Computed values

According to r²SCAN, an In atom (with a share of the trapped electrons; neighbours O at 2.16, 2.26 and 2.43 Å; nearest metal Zn at 2.92 Å; 3.52 Å from the defect) at interstitial H (charge -1; as a hydroxyl; nearest metals Ga at 2.4 Å, In at 2.7 Å, Ga at 2.7 Å, In at 2.9 Å and Ga at 3.2 Å) in a-InGaZnO4 (cooling rate 3 K/ps) (remark: such values missed their lab check, which had only other elements; a learned potential made the glass; it may ionize in a larger cell; metals trap two of the electrons, and in HSE06 such forms are almost never as stable as charge +1) has a ¹¹⁵In NQCC (C_Q) of -289 MHz and a η (EFG) of 0.52.